{"compound": "KNaO", "space_group": "F-43m", "system": "at 15 GPa", "method": "PBE+D3(BJ)", "theoretical Eg (direct) [eV]": 3.341}